First-principles data

DFT (r2SCAN) predicts that Si on P's site at the P core of the perfect 60° dislocation in GaP in F-43m (Burgers vector 1/2⟨110⟩, line along ⟨110⟩, glide plane (111), core structure: glide set, with a 5/7 ring and a single period, one defect per 15.4 Å of line) has a nearest-neighbour distance of Si in the bulk, charge state -1 of 2.35 Å and a Löwdin atomic charge on Si in the bulk (q = -1) of -0.08 e.
DFT (r2SCAN) predicts that Si on As's site at the As core of the perfect 60° dislocation in GaAs in F-43m (Burgers vector 1/2⟨110⟩, line along ⟨110⟩, glide plane (111), core structure: glide set, with a 5/7 ring and a single period, one defect per 16.0 Å of line) has a nearest-neighbor distance of Si at the dislocation core, charge state +1 of 2.33 Å, a q_Löwdin(Si) at the dislocation core, defect charge q = +1 of 0.14 e, a distance of the lowest-energy site from the dislocation core centre, charge state +1 of 0.8 Å and an excess Voronoi volume of its most stable site in the clean dislocation core, for charge state +1 of 8.7 %.